Calculated properties

Formula & Symmetry & Functional & Result \\
\hline
Ba1 Br6 Rb1 U1 & P$\bar{3}$1c & r²SCAN+U & magnitude of the U spin magnetic moment with spin-orbit coupling 2.68 μB; total m$_{s}$ (with SOC) 2.90 μB per formula unit \\
Cu1 Np1 O4 & P2$_{1}$/c & r²SCAN & magnitude of the Cu spin magnetic moment with spin-orbit coupling 0.63 μB; magnitude of the Np spin magnetic moment with spin-orbit coupling 0.91 μB \\